Simulation summary

Rb2Mg2TeO6 (C2/m) by r²SCAN => O 2p PDOS per atom integrated over occupied states 5.2, oxygen 2p band centre (filled states only, valence band top at zero) -1.75 eV
IrLa4 (Cmce) by r²SCAN => mean atoms-in-molecules (AIM) basin volume for La 36.0 Å3, mean atoms-in-molecules (AIM) basin volume for Ir 36.4 Å3
MoLa2O6 (C2/c) by r²SCAN => modulus of rigidity (G) 47.2 GPa, Young modulus 122 GPa, Poisson coefficient 0.29, calculated density 5.87 g/cc, bulk modulus 95.2 GPa, universal anisotropy index A^U 0.23
C14H12O3 (P-1) by r2SCAN+SOC => spin-orbit-induced spin splitting in the valence band 0.00 meV, valence-band linear Rashba/Dresselhaus spin-splitting coefficient 0.00 eV Å, conduction-electron spin splitting 0.00 meV, conduction-band spin-splitting coefficient α 0.00 eV Å